Crystal  Symmetry  Case  Functional  Remark  Result  measured
HgZn3S4  Pmn21  -  perturbation theory (r2SCAN)  -  electronic permittivity, as AMSET was given it 6.0  -
YFeSi  P4/nmm, #129  -  DFT-r2SCAN  -  bulk modulus 95 GPa  -
ilmenite-type MgSnO3  R-3  -  HSE06+D3  -  calculated least direct gap 4.98 eV; calculated band gap with spin-orbit coupling 4.77 eV; density 5.78 g/cm³; energy above competing phases 18 meV/atom  MgSnO3 (phase not stated): optical gap = 3.38 eV (film, direct allowed, spray-deposited from 1:1 Mg:Sn solution, annealed at 500 C, Tauc plot)
Co2Al3  P-3m1, #164  (11-20) facet  DFT-r2SCAN  -  work function 4.55 eV  -
Cu2AlBSe4  I-4, #82  -  Boltzmann equation in r2SCAN  -  share of the lattice thermal conductivity that is tunnelling between modes at 300 K by the Boltzmann equation in r2SCAN 2.58 %; ratio of the best direction's lattice thermal conductivity to the worst's at 300 K by the Boltzmann equation in r2SCAN 1.10; lattice thermal conductivity in its worst direction at 300 K by the Boltzmann equation in r2SCAN 4.87 W/(m K); mean width of the phonons, as a share of their frequency, at 300 K by the Boltzmann equation in r2SCAN 1.96 %; mean lattice thermal conductivity in r2SCAN at 300 K 5.04 W/(m K)  -
Ir2InB2  I4/mmm  -  DFT-r2SCAN  -  density 13.70 g/cm³; energy above competing phases 15 meV/atom; cohesive energy 6.02 eV/atom; states at Fermi level 0.35 per eV per atom  -
CaCu4As2  R-3m  -  rev-vdW-DF2  -  volume 15.9 Å³/atom  -
Mg2IrIn  F-43m, #216  -  DFT-r2SCAN  -  formation energy -0.28 eV/atom  -
alpha-hafnium oxide phosphate  -  -  r2SCAN+rVV10  -  shear modulus 56 GPa; Young's modulus 138 GPa  -
yttrium platinum antimonide (YPtSb)  F-43m, #216  (100) facet  DFT-r2SCAN  may be polar  surface energy 1.27 J/m2  -
Ca2TiO4  Pbam, #55  -  r2SCAN with the gap of HSE06, with independent particles  -  film's extinction coefficient k at 193 nm 0.79; film's refractive index n at 193 nm 2.25  -
YNi3ZnAl  P2/m, #10  -  r2SCAN, for the best-conducting or the mean polarisation  above a zero of ε1 at 5.47 eV that is too damped to count  energy of the lowest plasmon for the best-conducting or the mean polarisation 14.41 eV  -
MgZn2N2  P-3m1, #164  (0001) facet  DFT-r2SCAN  -  surface energy 0.72 J/m2  -
SrV3O8  C2/c, #15  -  r2SCAN+U  -  volume 14.0 Å³/atom  -
ZrFeCo  Imma, #74  -  DFT-r2SCAN  -  bulk modulus 146 GPa  -
Y2MgSe4  Fd-3m  -  Boltzmann equation in r2SCAN  -  share of the lattice thermal conductivity that is tunnelling between modes at 300 K by the Boltzmann equation in r2SCAN 3.17 %; ratio of the best direction's lattice thermal conductivity to the worst's at 300 K by the Boltzmann equation in r2SCAN 1.00; lattice thermal conductivity in its worst direction at 300 K by the Boltzmann equation in r2SCAN 5.96 W/(m K); mean width of the phonons, as a share of their frequency, at 300 K by the Boltzmann equation in r2SCAN 1.05 %; mean lattice thermal conductivity at 300 K by the Boltzmann equation in r2SCAN 5.96 W/(m K)  -
YSbO4  P-1, #2  temperature: 300, mass of: Y, mass: 209.0  Boltzmann equation in r2SCAN, with Y's mass set to 209  -  share of the lattice thermal conductivity that is tunnelling between modes at 300 K by the Boltzmann equation in r2SCAN, with one element's mass changed 6.96 %; share of the heat-carrying phonons' scattering that is by four-phonon collisions at 300 K by the Boltzmann equation in r2SCAN, with one element's mass changed 7.3 %; free path beyond which half of the heat is carried at 300 K by the Boltzmann equation in r2SCAN, with one element's mass changed 49.7 nm; lattice thermal conductivity along a at 300 K by the Boltzmann equation in r2SCAN, with one element's mass changed 5.39 W/(m K); lattice thermal conductivity along b at 300 K by the Boltzmann equation in r2SCAN, with one element's mass changed 5.30 W/(m K); lattice thermal conductivity along c at 300 K by the Boltzmann equation in r2SCAN, with one element's mass changed 3.73 W/(m K)  -
Ti3P  P42/n, #86  (100) facet  DFT-r2SCAN  -  surface energy 2.15 J/m2  -
CuTi4Se8  F-43m, #216  -  r2SCAN+rVV10  -  volume 21.4 Å³/atom  -
KTa3S6  P-62m, #189  -  DFT-PBEsol  -  volume 23.3 Å³/atom  -
Sc3ZrN3  C2/m, #12  spin-orbit: if heavy  linear response in r2SCAN  -  electron-phonon coupling λ 0.35  -
Ca6In2O  Fm-3m  -  DFT-r2SCAN  -  net magnetic moment 0.20 μB/atom  -
Zr3Au2Al  Fd-3m, #227  -  DFT-r2SCAN  -  plasma energy in r2SCAN 1.86 eV; resistivity at 300 K of a square wire 8 nm wide in r2SCAN 238.9 μΩ cm; phonon-limited resistivity at 77 K by Ziman's formula in r2SCAN 39.83 μΩ cm; Drude lifetime of the electrons at 300 K 7.01 fs; rise of the phonon-limited resistivity with temperature at 300 K in r2SCAN 0.348 % per K; ratio of the highest to the lowest resistivity by direction in r2SCAN 1.00  -
ThZnGe2  I4/mmm, #139  -  r2SCAN+rVV10  -  ratio of the second-greatest to the greatest of the three principal plasma energies 1; share of sunlight that a flat surface absorbs 45 %; transmittance of daylight through a film 10 nm thick 18.1 %  -
Zr6OsSb2  P-62m, #189  -  DFT-r2SCAN  -  shear modulus 59 GPa; Young's modulus 153 GPa  -
Sr2MgP2  Cmc21, #36  -  HSEsol, of the electrons alone, at long wavelengths  -  birefringence 0.045; refractive index 2.609  -
SrAlGeF  P4/nmm, #129  -  Boltzmann equation in the hybrid HSE06  -  share of the lattice thermal conductivity that is tunnelling between modes at 300 K by the Boltzmann equation in HSE06 2.86 %; mean width of the phonons, as a share of their frequency, at 300 K by the Boltzmann equation in HSE06 1.80 %  -
BaZrSi3O9  P-6c2  -  DFT-r2SCAN  -  formation energy -3.29 eV/atom  -
ScHfSn  P63/mmc  -  DFT-r2SCAN  -  formation energy -0.45 eV/atom  -
Fe4Al  I4/m  (100) surface  DFT-r2SCAN  -  surface energy 2.20 J/m2  -
Hf4ZrN5  I4/m, #87  (310) facet  DFT-PBEsol  -  work function 2.33 eV  -
BaBiZnF7  P21/c, #14  -  a fit to the RPA's screening (on r2SCAN's bands)  -  inverse range of the screening 1.38 Å⁻¹  -